First-principles data

As measured, Ni3C (hexagonal, R-3c) has a formation enthalpy of 36 kJ/mol (298 K). With HSE06 hybrid DFT, we obtain for rhombohedral Ni3C [R-3c] an energy of formation of 0.12 eV/atom.

Calculations on monoclinic InAlGa2AsSb3 [Pm] with r²SCAN+D3(BJ) yield an energy of mixing from InAl3AsSb3 and InGa3AsSb3 in the Pm structure of 2.021 meV/atom.

With HSE06 hybrid DFT, we obtain for ZrTi2Ag [P4/mmm] a density of states within about 0.2 eV of the Fermi level of 0.734 states/eV per atom and a mean Fermi velocity of 2.683 10⁵ m/s.

With r2SCAN meta-GGA, we obtain for tetragonal Ba2Y2LiAg3 [I4mm] (uniaxial strain ∥ [001]: -1.5%) a lattice constant a of 5.442 Å, a lattice constant c of 15.55 Å, a density of 5.646 g/cm³, a mean distance to the nearest neighbour of 3.170 Å, a shortest distance from Ag to its first shell of neighbours of 3.037 Å and a longest distance from Ag to its first shell of neighbours of 3.851 Å.

With DFT (PBEsol), we obtain for cubic RuPtAgAl [F-43m] (remark: without LO-TO splitting) a top optical phonon of 255 cm-1.

Calculations on monoclinic Li2Ba2ZrSe3S2 [C2/m] with DFT (PBEsol) yield an energy of formation of -1.69 eV/atom.

With MACE-MPA-0 (machine-learned potential), we obtain for hexagonal LiSr2AgP2 [P-6m2] an energy of formation of -0.87 eV/atom.

Calculations on cubic Fe3PdO [Pm-3m] with DFT (PBEsol) yield a lowest optical phonon at the zone centre (negative if imaginary) of 122.1 cm⁻¹.

With r2SCAN meta-GGA, we obtain for hexagonal CaIrB [P-6m2] a lattice constant a of 3.580 Å, a lattice constant c of 4.530 Å, a density of 8.032 g/cm³ and a mean distance to the nearest neighbour of 2.400 Å.

Calculations on monoclinic Cd2SeS [C2/m] with r2SCAN meta-GGA yield a density of 6.442 g/cm³, a mean distance to the nearest neighbour of 2.727 Å, a lattice constant a of 13.06 Å, a lattice constant b of 3.940 Å, a lattice constant c of 6.834 Å and a β of the conventional cell of 100.1 °.

Calculations on cubic LiHfPdGa [F-43m] with DFT-LDA yield an energy of formation of -0.66 eV/atom.

Calculations on tetragonal ScY4N5 [I4/m] with DFT (PBEsol) (remark: without LO-TO splitting) yield a top optical phonon of 503 cm-1.

Calculations on rhombohedral In5Ga2Sb7 [R3m] with DFT (PBEsol) yield an elastic constant C33 of 85.54 GPa, an elastic constant C44 of 19.92 GPa, a Poisson's ratio (Hill average) of 0.287, a Vickers hardness (empirical estimate) of 3.353 GPa, a longitudinal speed of sound in a polycrystal of 3.627 km/s and a transverse speed of sound in a polycrystal of 1.983 km/s.

Calculations on CdSn2I6 [C2/m] (+0.5% uniaxial strain along [100]) with HISS yield a calculated smallest direct gap of 2.772 eV.

With WC, we obtain for trigonal Al6N2P3As [P3m1] a calculated band gap of 0.00 eV.

With HSE06 hybrid DFT, we obtain for NbRu2 [I4/mmm] (on the lattice of MoRu2) a density of states within about 0.2 eV of the Fermi level of 0.581 states/eV per atom and a mean Fermi velocity of 5.282 10⁵ m/s.